Relaxed structures from a DFT study of As on Al's site near the interface of Al2O3 on cation-terminated In0.5Ga0.5As(001)

They can include metastable forms and reference structures, such as a clean host or a free molecule. Learned potentials proposed many of the starting structures, and made any amorphous part.

A periodic cell (Al57As49Ga28H2In28O98, charge +1, net moment 1 μB), relaxed in r2SCAN:
262
Lattice="11.849 0 0 0 11.7451 0 0.4268 0.5867 31.418" pbc="T T T"
In 6.55 5.619 0.004
In 0.474 0.102 0.06
Ga 9.113 3.116 0.094
O 7.878 10.577 0.121
Ga 2.677 3.29 0.225
In 11.436 6.614 0.269
In 6.146 0.066 0.431
Ga 8.989 9.275 0.846
Ga 2.935 9.181 0.866
As 4.4 4.744 1.501
As 7.663 1.808 1.657
As 10.275 4.713 1.655
As 7.554 7.464 1.743
As 1.701 1.665 1.826
As 1.564 7.477 1.827
As 10.562 10.782 1.886
As 4.449 10.649 2.009
In 0.08 3.235 3.108
In 5.948 3.284 3.068
Ga 9.044 0.379 3.226
Ga 3.133 6.095 3.177
Ga 8.912 6.084 3.241
In 6.031 8.977 3.271
In 0.109 9.128 3.318
Ga 3.036 0.365 3.399
As 1.714 4.658 4.626
As 7.659 10.559 4.621
As 4.486 1.827 4.719
As 10.336 1.867 4.707
As 7.545 4.649 4.691
As 4.359 7.618 4.722
As 10.316 7.596 4.676
As 1.711 10.569 4.795
In 6.072 0.276 6.13
In 0.13 6.157 6.113
Ga 8.986 9.108 6.138
In 11.922 0.349 6.161
Ga 3.067 3.253 6.161
Ga 8.957 3.261 6.185
In 6.01 6.173 6.165
Ga 3.062 9.11 6.231
As 1.698 1.8 7.632
As 7.622 1.766 7.638
As 4.406 4.723 7.635
As 10.354 4.731 7.616
As 1.677 7.638 7.641
As 7.604 7.672 7.62
As 4.451 10.601 7.636
As 10.329 10.598 7.606
Ga 3.076 0.332 9.093
Ga 9 0.317 9.111
In 6.02 3.252 9.092
In 11.944 3.264 9.117
Ga 3.056 6.186 9.104
Ga 8.998 6.213 9.076
In 6.018 9.126 9.133
In 11.919 9.133 9.084
As 7.622 4.752 10.526
As 1.67 10.621 10.523
As 4.421 1.813 10.574
As 10.358 1.789 10.591
As 1.681 4.764 10.576
As 4.417 7.63 10.58
As 10.351 7.659 10.57
As 7.62 10.616 10.572
Ga 3.061 3.311 12.027
Ga 8.992 3.316 12.015
Ga 2.99 9.109 11.97
Ga 8.977 9.128 12.025
In 11.996 0.344 12.081
In 6.083 0.398 12.053
In 6.057 6.185 12.072
In 11.966 6.23 12.096
As 4.381 10.602 13.318
As 1.695 1.92 13.521
As 7.641 1.925 13.525
As 4.447 4.718 13.538
As 10.335 4.764 13.522
As 7.658 7.657 13.526
As 10.365 10.571 13.462
As 1.661 7.748 13.578
Ga 3.106 0.334 14.787
In 5.945 9.169 14.806
Ga 9.066 0.39 14.859
Ga 3.074 6.225 14.948
In 5.982 3.266 15.13
In 11.871 3.315 15.07
Ga 9.066 6.235 15.088
In 11.728 9.033 15.125
As 7.56 10.713 16.108
As 1.54 10.824 16.172
As 4.532 1.477 16.44
As 1.714 4.81 16.436
As 4.512 7.681 16.406
As 10.412 1.683 16.51
As 7.7 4.69 16.546
As 10.374 7.495 16.767
Ga 2.906 9.254 17.35
Ga 3.061 3.063 17.525
Ga 8.864 9.275 17.587
In 6.529 6.646 17.802
In 6.513 0.363 18.034
Ga 8.987 2.993 18.008
In 0.458 0.597 18.074
O 1.625 8.159 18.173
O 4.404 3.814 18.494
O 7.311 8.5 18.47
In 1.182 6.181 18.628
O 1.771 2.186 18.662
O 9.344 10.647 18.651
O 7.993 1.62 18.901
H 9.765 3.856 19.03
O 2.763 10.308 19.056
O 3.255 6.134 19.592
Al 1.377 9.193 19.571
Al 4.582 4.993 19.7
O 5.739 10.857 19.678
O 6.012 6.056 19.773
O 11.54 9.306 19.844
Al 6.477 9.174 19.863
O 0.943 4.628 19.999
O 11.912 11.716 20.016
O 4.767 8.657 20.055
Al 10.343 10.664 20.058
Al 1.288 2.952 20.173
Al 4.065 10.3 20.247
As 4.547 2.247 20.548
O 11.927 6.947 20.533
Al 8.203 1.385 20.702
Al 3.651 7.421 20.671
O 11.578 2.479 20.827
O 6.433 2.032 20.913
O 2.288 8.466 20.921
O 9.741 0.479 21.077
O 5.066 3.92 21.094
O 7.142 8.254 21.247
O 2.729 3.01 21.251
Al 11.041 8.318 21.302
O 9.588 9.546 21.292
Al 0.622 5.59 21.441
Al 6.274 6.697 21.437
O 8.688 3.046 21.464
Al 11.53 0.816 21.64
Al 6.917 3.606 21.876
O 3.3 10.575 21.89
O 7.516 11.823 21.881
Al 10.42 3.271 21.953
O 4.607 6.827 22.008
O 4.45 1.146 22.097
O 11.045 4.897 22.287
O 7.031 5.36 22.309
O 1.355 0.903 22.378
O 2.13 5.688 22.401
O 9.902 7.37 22.417
Al 8.52 8.555 22.424
Al 2.133 9.223 22.532
Al 6.164 0.974 22.577
O 0.333 8.995 22.558
Al 2.881 4.074 22.672
Al 9.098 11.404 22.776
Al 2.968 12.09 22.811
O 10.949 11.384 23.018
O 11.072 2.229 23.239
O 6.647 2.608 23.309
Al 10.299 6.035 23.488
O 4.238 4.614 23.605
Al 3.694 6.446 23.644
O 2.923 8.089 23.644
O 8.63 9.889 23.652
Al 1.066 1.939 23.838
O 1.535 3.63 23.762
O 7.605 7.616 23.774
O 8.898 1.077 23.943
Al 11.821 10.159 23.862
Al 7.359 5.905 24.008
O 1.79 10.283 24.109
O 9.003 5.103 24.216
O 2.893 1.257 24.33
O 6.237 12.117 24.331
O 11.752 6.362 24.467
Al 7.394 1.695 24.601
O 5.18 6.683 24.694
Al 1.147 5.086 24.765
Al 10.344 1.604 24.91
Al 2.436 8.928 25.123
Al 8.185 8.864 25.065
O 12.111 1.317 25.248
Al 5.033 4.735 25.221
O 6.826 4.758 25.23
O 2.668 5.805 25.24
O 6.35 9.459 25.336
O 11.021 9.504 25.274
O 9.459 7.492 25.526
Al 8.556 4.082 25.702
Al 11.417 7.736 25.731
O 10.259 3.282 25.776
Al 5.382 8.056 25.823
Al 6.099 11.143 25.828
Al 3.746 1.462 25.883
O 4.64 3.047 25.943
O 7.847 2.465 26.062
O 1.267 8.258 26.228
O 3.751 8.691 26.247
O 9.759 12.188 26.286
O 1.001 4.298 26.357
O 4.604 11.771 26.496
O 8.58 9.637 26.672
Al 10.277 10.455 26.721
Al 0.762 0.985 26.873
O 4.541 5.349 26.938
Al 2.628 5.056 27.026
Al 9.37 6.604 27.048
O 2.417 1.458 27.099
Al 11.403 3.616 27.116
O 11.132 6.55 27.073
O 6.544 7.427 27.058
O 12.107 11.117 27.099
O 8.755 4.978 27.245
O 6.968 11.986 27.177
Al 8.47 1.222 27.37
Al 2.613 8.045 27.631
Al 4.883 3.637 27.712
O 11.563 2.017 27.884
O 1.92 6.402 27.995
Al 7.607 8.789 28.014
Al 5.595 6.306 28.146
O 3.124 3.763 28.208
O 10.803 9.406 28.224
Al 5.43 12.048 28.325
O 4.937 2.045 28.421
O 6.042 9.691 28.421
O 8.815 2.615 28.542
O 6.288 4.582 28.482
Al 12.107 6.159 28.458
O 8.841 7.414 28.454
O 4.155 7.52 28.472
Al 3.105 1.919 28.738
Al 8.028 4.176 28.72
O 11.721 4.453 28.712
O 1.954 9.474 28.722
Al 12.2 10.357 28.653
O 9.24 11.994 28.818
O 3.721 11.863 29.115
Al 10.557 1.361 29.239
Al 5.199 8.55 29.44
Al 9.966 8.424 29.459
O 8.409 9.447 29.514
O 6.217 7.11 29.739
O 11.417 7.14 29.686
O 11.742 11.726 29.744
Al 3.029 10.448 29.763
Al 8.069 11.109 29.78
O 6.523 11.996 29.814
O 1.738 2.092 29.907
Al 0.646 3.494 30.02
O 8.346 4.722 30.43
O 10.902 2.63 30.583
O 4.202 9.381 30.601
H 4.158 3.231 30.688
O 1.499 4.612 31.063
O 10.457 8.802 31.17
O 2.155 10.776 31.254

A periodic cell (Al57As49Ga28H2In28O98, charge +1, net moment 1 μB), relaxed in r2SCAN:
262
Lattice="11.849 0 0 0 11.7451 0 0.4268 0.5867 31.418" pbc="T T T"
In 6.555 5.621 0.002
In 0.481 0.106 0.054
Ga 9.122 3.124 0.098
O 7.878 10.567 0.132
Ga 2.68 3.302 0.229
In 11.445 6.604 0.268
In 6.149 0.062 0.435
Ga 2.937 9.177 0.863
Ga 8.995 9.267 0.853
As 4.402 4.749 1.504
As 7.666 1.809 1.653
As 10.276 4.715 1.663
As 7.552 7.462 1.746
As 1.7 1.668 1.825
As 1.565 7.476 1.828
As 10.565 10.782 1.884
As 4.446 10.648 2.008
In 0.075 3.23 3.113
In 5.946 3.281 3.065
Ga 9.041 0.375 3.223
Ga 3.129 6.095 3.18
Ga 8.908 6.083 3.245
In 6.025 8.975 3.271
In 0.106 9.126 3.316
Ga 3.03 0.365 3.397
As 1.707 4.657 4.628
As 7.652 10.558 4.62
As 4.479 1.827 4.718
As 10.327 1.864 4.708
As 7.538 4.646 4.691
As 4.352 7.618 4.724
As 10.31 7.597 4.677
As 1.704 10.568 4.794
In 6.062 0.272 6.128
In 0.12 6.154 6.114
Ga 8.976 9.106 6.137
In 11.912 0.344 6.16
Ga 3.058 3.25 6.16
Ga 8.946 3.258 6.186
In 6 6.168 6.165
Ga 3.052 9.108 6.232
As 1.684 1.798 7.629
As 7.607 1.764 7.639
As 4.393 4.721 7.635
As 10.34 4.729 7.616
As 1.663 7.637 7.642
As 7.592 7.67 7.618
As 4.437 10.6 7.637
As 10.316 10.596 7.607
Ga 3.058 0.33 9.093
Ga 8.982 0.313 9.111
In 6.002 3.247 9.093
In 11.927 3.259 9.115
Ga 3.04 6.183 9.103
Ga 8.982 6.21 9.076
In 6.003 9.121 9.131
In 11.903 9.129 9.085
As 7.601 4.75 10.526
As 1.649 10.622 10.523
As 4.399 1.811 10.575
As 10.339 1.786 10.589
As 1.662 4.761 10.573
As 4.399 7.628 10.578
As 10.332 7.657 10.57
As 7.601 10.612 10.571
In 6.057 0.39 12.049
Ga 3.035 3.308 12.028
Ga 8.968 3.31 12.011
Ga 2.969 9.107 11.966
Ga 8.956 9.125 12.026
In 11.97 0.34 12.084
In 6.035 6.182 12.073
In 11.944 6.223 12.094
As 4.356 10.598 13.319
As 1.664 1.921 13.524
As 7.613 1.919 13.518
As 4.419 4.717 13.537
As 10.308 4.759 13.517
As 7.634 7.656 13.527
As 10.338 10.568 13.467
As 1.638 7.746 13.57
Ga 3.076 0.332 14.782
In 5.92 9.165 14.81
Ga 9.027 0.384 14.859
Ga 3.044 6.225 14.946
In 5.952 3.258 15.121
In 11.835 3.314 15.077
Ga 9.041 6.229 15.084
In 11.707 9.023 15.123
As 7.527 10.711 16.119
As 1.515 10.813 16.164
As 4.499 1.476 16.434
As 1.67 4.826 16.433
As 4.488 7.674 16.407
As 10.359 1.684 16.511
As 7.667 4.683 16.538
As 10.352 7.484 16.762
Ga 2.89 9.254 17.349
Ga 3.011 3.061 17.496
Ga 8.844 9.265 17.583
In 6.494 6.622 17.81
In 6.467 0.361 18.042
Ga 8.928 2.994 18.009
In 0.391 0.566 18.05
O 1.584 8.187 18.161
O 4.34 3.813 18.489
O 7.295 8.477 18.471
O 1.695 2.177 18.594
In 1.131 6.207 18.629
O 9.357 10.647 18.618
O 7.922 1.635 18.932
H 9.706 3.841 19.046
O 2.768 10.318 19.05
O 3.209 6.209 19.535
Al 1.365 9.224 19.564
Al 4.471 5.014 19.676
O 5.741 10.844 19.687
O 5.972 5.979 19.772
O 11.528 9.297 19.843
Al 6.465 9.152 19.864
O 0.968 4.609 19.995
O 11.887 11.706 20.015
Al 1.222 2.911 20.12
O 4.756 8.647 20.06
Al 10.316 10.65 20.055
Al 4.064 10.294 20.249
O 11.928 6.927 20.534
As 4.418 2.304 20.577
Al 8.173 1.444 20.719
Al 3.617 7.429 20.685
O 11.544 2.447 20.823
O 2.272 8.498 20.917
O 6.413 2.33 20.996
O 9.697 0.466 21.081
O 4.577 4.015 21.178
O 7.128 8.214 21.238
O 2.583 2.783 21.252
Al 11.035 8.306 21.296
O 9.557 9.509 21.252
Al 0.655 5.575 21.44
Al 6.246 6.663 21.411
O 8.774 3.053 21.529
Al 11.515 0.788 21.654
O 3.318 10.586 21.892
O 7.453 11.953 21.89
Al 10.49 3.277 21.991
Al 7.142 3.629 22.046
O 4.597 6.821 21.998
O 4.439 1.207 22.129
O 11.078 4.905 22.308
O 7.005 5.369 22.342
O 2.193 5.675 22.337
O 1.316 0.818 22.44
O 9.903 7.368 22.421
Al 8.511 8.547 22.41
Al 3.015 4.057 22.52
O 0.325 9.002 22.549
Al 2.13 9.232 22.535
Al 6.134 1.1 22.637
Al 9.06 11.449 22.779
Al 2.965 12.09 22.816
O 10.907 11.374 23.019
O 11.101 2.228 23.264
O 6.703 2.658 23.433
Al 10.297 6.043 23.506
O 4.25 4.61 23.648
Al 3.717 6.43 23.649
O 2.933 8.079 23.625
O 8.598 9.917 23.616
O 1.621 3.633 23.685
Al 1.104 1.954 23.838
O 7.623 7.645 23.785
Al 11.818 10.166 23.854
O 8.904 1.089 23.977
Al 7.287 5.96 24.063
O 1.79 10.264 24.111
O 8.97 5.117 24.203
O 2.909 1.235 24.346
O 6.221 12.146 24.361
O 11.779 6.35 24.458
Al 7.415 1.669 24.691
Al 1.204 5.067 24.708
O 5.253 6.688 24.662
Al 10.371 1.613 24.924
Al 2.447 8.908 25.11
Al 8.207 8.887 25.052
Al 5.051 4.686 25.234
O 2.686 5.839 25.23
O 12.14 1.346 25.261
O 6.835 4.763 25.274
O 6.365 9.47 25.34
O 11.027 9.504 25.269
O 9.485 7.489 25.513
Al 8.566 4.097 25.703
Al 11.442 7.728 25.718
O 10.274 3.3 25.766
Al 5.407 8.059 25.812
Al 6.097 11.142 25.844
Al 3.754 1.446 25.898
O 4.665 3.019 25.964
O 7.874 2.482 26.122
O 1.28 8.261 26.228
O 3.769 8.675 26.228
O 1.04 4.286 26.314
O 9.78 12.196 26.301
O 4.609 11.76 26.53
O 8.6 9.642 26.665
Al 10.3 10.457 26.721
Al 0.777 0.99 26.883
O 4.556 5.345 26.926
Al 2.64 5.06 27.012
Al 9.393 6.608 27.042
O 2.433 1.456 27.117
Al 11.44 3.626 27.092
O 11.153 6.551 27.067
O 6.562 7.428 27.051
O 12.122 11.12 27.094
O 6.983 11.998 27.173
O 8.779 4.983 27.253
Al 8.492 1.225 27.397
Al 2.628 8.047 27.622
Al 4.897 3.635 27.726
O 11.576 2.031 27.882
O 1.938 6.404 27.986
Al 7.624 8.792 28.007
Al 5.611 6.306 28.137
O 3.137 3.769 28.206
O 10.818 9.415 28.23
Al 5.438 12.052 28.337
O 4.952 2.05 28.447
O 8.86 7.422 28.445
O 6.056 9.693 28.415
O 6.307 4.583 28.481
Al 12.126 6.168 28.453
O 4.172 7.521 28.462
O 8.858 2.617 28.577
Al 8.052 4.179 28.722
O 11.758 4.459 28.691
O 1.969 9.479 28.715
Al 12.214 10.369 28.654
Al 3.118 1.925 28.752
O 9.25 11.996 28.832
O 3.733 11.869 29.136
Al 10.554 1.394 29.237
Al 5.211 8.551 29.434
Al 9.979 8.427 29.459
O 8.42 9.447 29.513
O 6.231 7.111 29.733
O 11.43 7.142 29.684
O 11.752 11.745 29.737
Al 3.039 10.447 29.764
Al 8.082 11.106 29.791
O 6.537 11.992 29.817
O 1.753 2.105 29.916
Al 0.661 3.507 30.015
O 8.357 4.731 30.434
O 10.919 2.651 30.588
O 4.211 9.377 30.598
H 4.162 3.243 30.692
O 1.505 4.63 31.062
O 10.46 8.793 31.175
O 2.155 10.769 31.251

A periodic cell (Al57As49Ga28H2In28O98), relaxed in r2SCAN:
262
Lattice="11.849 0 0 0 11.7451 0 0.4268 0.5867 31.418" pbc="T T T"
In 6.543 5.632 0.017
In 0.474 0.114 0.071
Ga 9.107 3.134 0.107
O 7.885 10.584 0.138
Ga 2.68 3.311 0.241
In 11.444 6.599 0.279
In 6.147 0.064 0.457
Ga 2.919 9.175 0.864
Ga 8.99 9.27 0.862
As 4.405 4.739 1.508
As 7.667 1.809 1.66
As 10.274 4.707 1.665
As 1.704 1.668 1.826
As 1.565 7.466 1.829
As 7.55 7.462 1.75
As 10.568 10.775 1.888
As 4.44 10.631 2.007
In 0.07 3.214 3.124
In 5.944 3.27 3.081
Ga 9.044 0.364 3.227
Ga 3.129 6.081 3.185
Ga 8.904 6.072 3.25
In 6.017 8.961 3.285
In 0.102 9.112 3.324
Ga 3.03 0.349 3.399
As 1.719 4.63 4.624
As 7.663 10.535 4.615
As 4.489 1.796 4.72
As 10.336 1.833 4.716
As 7.546 4.626 4.695
As 4.358 7.585 4.731
As 10.319 7.567 4.678
As 1.711 10.545 4.793
In 6.072 0.238 6.13
In 0.129 6.12 6.11
Ga 8.98 9.075 6.132
In 11.918 0.307 6.171
Ga 3.064 3.216 6.156
Ga 8.951 3.226 6.186
In 6.004 6.134 6.176
Ga 3.052 9.076 6.229
As 7.624 1.721 7.638
As 1.701 1.756 7.629
As 4.407 4.668 7.639
As 10.365 4.679 7.608
As 1.676 7.59 7.64
As 7.609 7.63 7.617
As 4.456 10.548 7.628
As 10.329 10.543 7.61
Ga 3.08 0.277 9.072
Ga 8.997 0.266 9.104
In 6.007 3.186 9.093
In 11.935 3.201 9.115
Ga 3.051 6.13 9.095
Ga 9.009 6.162 9.053
In 6.007 9.067 9.127
In 11.901 9.059 9.086
As 7.649 4.681 10.492
As 1.684 10.541 10.49
As 4.423 1.728 10.578
As 10.365 1.715 10.597
As 1.685 4.691 10.57
As 4.42 7.554 10.58
As 10.345 7.577 10.587
As 7.621 10.547 10.558
Ga 2.986 9.04 11.95
In 0.164 0.243 12.048
In 6.082 0.306 12.047
Ga 3.054 3.227 12.013
Ga 8.986 3.25 12.003
In 6.092 6.106 12.025
Ga 8.96 9.064 12.014
In 11.96 6.127 12.095
As 4.37 10.518 13.321
As 10.361 10.499 13.438
As 1.694 1.809 13.51
As 7.646 1.839 13.505
As 4.512 4.612 13.482
As 10.328 4.672 13.545
As 7.636 7.588 13.53
As 1.649 7.672 13.564
Ga 3.141 0.276 14.81
Ga 9.114 0.364 14.847
Ga 3.144 6.147 14.822
In 5.874 9.049 14.818
In 11.735 3.047 15.05
In 5.964 3.111 15.129
Ga 9.032 6.162 15.082
In 11.647 8.912 15.091
As 7.613 10.574 16.005
As 1.865 4.476 16.134
As 1.535 10.652 16.103
As 4.664 1.233 16.491
As 7.699 4.571 16.515
As 4.437 7.577 16.457
As 10.488 1.395 16.628
As 10.362 7.387 16.804
Ga 3.183 2.838 17.444
Ga 2.837 9.189 17.475
Ga 8.812 9.155 17.581
In 6.507 6.51 17.757
Ga 9.086 2.906 17.943
In 1.658 5.839 18.222
O 1.568 7.945 18.226
In 6.973 11.806 18.153
In 1.065 11.88 18.342
O 7.264 8.361 18.449
O 4.331 3.788 18.509
O 1.805 2.111 18.635
O 8.941 10.557 18.828
O 2.922 10.494 18.893
O 8.034 1.651 18.982
H 9.819 3.824 18.961
O 3.321 6.155 19.544
Al 4.583 4.959 19.701
Al 0.867 8.366 19.744
O 5.837 10.791 19.722
O 6.055 5.937 19.794
Al 6.478 9.101 19.838
O 11.248 9.255 19.813
O 0.924 4.705 19.856
O 4.744 8.635 20.022
Al 1.218 2.981 20.054
Al 10.193 10.733 20.068
O 11.828 11.664 20.083
Al 4.089 10.309 20.179
As 4.403 2.291 20.584
O 11.902 7.113 20.713
Al 3.627 7.428 20.679
Al 8.179 1.503 20.765
O 11.572 2.503 20.81
O 2.258 8.493 20.854
O 6.422 2.308 20.993
O 9.706 0.549 21.106
O 2.571 2.889 21.209
O 4.653 3.992 21.216
O 7.131 8.226 21.259
Al 0.649 5.625 21.351
Al 6.263 6.667 21.415
O 8.755 3.121 21.544
Al 10.866 8.462 21.46
O 9.488 9.719 21.46
Al 11.517 0.835 21.663
O 3.313 10.6 21.837
O 7.464 11.971 21.91
Al 10.484 3.324 21.959
Al 7.089 3.656 22.034
O 4.613 6.846 21.999
O 4.418 1.218 22.148
O 11.058 4.976 22.228
O 2.19 5.704 22.233
O 1.33 0.872 22.426
O 7.01 5.397 22.374
Al 3.006 4.108 22.505
O 9.803 7.447 22.48
Al 8.398 8.629 22.515
O 0.306 9.125 22.541
Al 2.122 9.281 22.459
Al 6.126 1.109 22.632
Al 9.064 11.436 22.78
Al 2.95 12.07 22.84
O 10.911 11.464 23.085
O 11.109 2.3 23.249
O 6.67 2.686 23.427
Al 10.292 6.071 23.475
O 4.229 4.662 23.646
O 2.901 8.114 23.573
O 1.616 3.694 23.676
Al 3.72 6.478 23.653
O 8.537 9.975 23.728
Al 1.113 2.008 23.827
O 7.564 7.691 23.854
Al 11.85 10.267 23.89
O 8.901 1.133 23.956
Al 7.301 5.987 24.081
O 1.836 10.334 24.076
O 8.982 5.167 24.219
O 2.902 1.272 24.348
O 11.758 6.391 24.436
O 6.215 12.175 24.367
Al 7.414 1.703 24.671
Al 1.182 5.11 24.713
O 5.224 6.725 24.683
Al 10.37 1.636 24.896
Al 2.447 8.939 25.071
Al 8.177 8.923 25.132
O 12.144 1.381 25.244
Al 5.047 4.722 25.228
O 2.66 5.896 25.212
O 6.833 4.793 25.278
O 11.032 9.553 25.267
O 6.348 9.51 25.39
O 9.472 7.547 25.549
Al 8.572 4.122 25.709
Al 11.425 7.773 25.715
O 10.275 3.328 25.76
Al 5.4 8.089 25.836
Al 3.748 1.481 25.9
Al 6.091 11.188 25.857
O 4.656 3.056 25.957
O 7.869 2.51 26.108
O 1.275 8.304 26.191
O 3.756 8.714 26.202
O 1.033 4.321 26.311
O 9.776 12.227 26.288
O 4.601 11.8 26.538
O 8.597 9.684 26.718
Al 10.294 10.496 26.733
Al 0.772 1.027 26.872
O 4.544 5.377 26.917
Al 2.635 5.097 27.007
O 2.426 1.49 27.118
Al 11.432 3.654 27.093
Al 9.394 6.638 27.06
O 11.157 6.58 27.059
O 6.575 7.449 27.054
O 12.118 11.156 27.089
O 6.976 12.036 27.186
O 8.78 5.011 27.256
Al 8.491 1.257 27.391
Al 2.625 8.09 27.598
Al 4.887 3.668 27.72
O 11.566 2.057 27.872
O 1.935 6.448 27.967
Al 7.63 8.814 28.048
Al 5.612 6.331 28.134
O 3.128 3.805 28.199
O 10.83 9.436 28.229
O 4.942 2.088 28.446
O 4.175 7.558 28.428
O 6.068 9.704 28.442
Al 5.44 12.098 28.353
O 6.3 4.61 28.465
Al 12.129 6.196 28.451
O 8.866 7.442 28.47
O 8.84 2.644 28.563
Al 12.222 10.399 28.648
Al 8.043 4.203 28.726
O 11.761 4.486 28.688
O 1.978 9.516 28.692
Al 3.109 1.959 28.759
O 9.256 12.022 28.826
O 3.736 11.901 29.144
Al 10.567 1.408 29.24
Al 5.204 8.565 29.44
Al 9.996 8.452 29.473
O 8.44 9.476 29.533
O 6.214 7.12 29.736
O 11.443 7.167 29.684
O 11.758 11.767 29.732
Al 3.042 10.473 29.764
Al 8.089 11.137 29.8
O 6.543 12.024 29.824
O 1.735 2.125 29.906
Al 0.654 3.53 30.023
O 8.345 4.744 30.434
O 10.91 2.671 30.577
O 4.197 9.386 30.593
H 4.134 3.241 30.678
O 1.509 4.649 31.061
O 10.469 8.802 31.186
O 2.145 10.776 31.243
